According to r2SCAN, titanium nickel phosphide (TiNiP) (space group P-62m) has a ratio of absorption cross-section to particle volume for a small sphere suspended in water at wavelengths of 400 to 700 nm of 11 μm²/μm³ and a ratio of absorption cross-section to particle volume for a small sphere suspended in water at wavelengths of 700 to 1350 nm of 5.2 μm²/μm³.